compound & functional & remark & result \\
\hline
a-Si$_{0.5}$N$_{0.39}$H$_{0.11}$ (mass density 2.552 g cm⁻³) & r2SCAN+rVV10 & a learned potential made the glass & mean Born charge (H) -0.30 e; mean Born charge (N) -2.77 e; mean Born charge (Si) 2.24 e \\
a-Hf$_{0.85}$Si$_{0.15}$O$_{0.96}$N$_{0.69}$ & r2SCAN+rVV10 & a learned potential made the glass; this method failed its lab check; its conductivities tend to be low & Allen-Feldman thermal conductivity at 300 K 0.750 W/(m K); thermal diffusivity at 300 K 0.315 mm²/s \\
a-In$_{0.95}$Sn$_{0.05}$O$_{1.525}$ & r2SCAN+rVV10 & a learned potential made the glass; this method failed its lab check; its conductivities tend to be low & Allen-Feldman thermal conductivity (100 K) 0.459 W/(m K); Allen-Feldman thermal conductivity (150 K) 0.602 W/(m K); Allen-Feldman thermal conductivity (200 K) 0.700 W/(m K); Allen-Feldman thermal conductivity (250 K) 0.766 W/(m K); Allen-Feldman thermal conductivity (400 K) 0.864 W/(m K); Allen-Feldman thermal conductivity (500 K) 0.892 W/(m K) \\
a-Se$_{89}$Si$_{11}$ & r2SCAN+rVV10 & a learned potential made the glass & density 3.950 g/cm³; Young's modulus 11.928 GPa; mean coordination 2.217; mean bond length 2.335 Å; formation energy -0.072 eV/atom \\